Computed values

[PBEsol] NiAs-type CrTe, Br at the Te position (Br_Te), 5.56% Br doping: electronic density of states near the Fermi level (within about 0.4 eV) = 0.669 states/eV per atom, electron spin polarization in an energy window around E_F = 34.18 %, total spin magnetic moment of the cell = 63.72 Bohr magnetons, maximum spin magnetic moment on a single atom = 3.375 Bohr magnetons
[PBE] BaPbNb2O6 (space group P4/mmm, #123), neutral vacancy on the Ba sublattice (V_Ba), cell size N_atoms = 40: electronic density of states near the Fermi level (within about 0.4 eV) = 0.243 states/eV per atom
[PBE] TaNb2VO8 (space group C222, #21): electronic density of states near the Fermi level (within about 0.4 eV) = 0.373 states/eV per atom, electron spin polarization in an energy window around E_F = -18.73 %, maximum spin magnetic moment on a single atom = 1.618 Bohr magnetons
[optB88-vdW] rock-salt TaC, O at the C position (O_C), 1 in every 16 substituted: electronic density of states near the Fermi level (within about 0.4 eV) = 0.307 states/eV per atom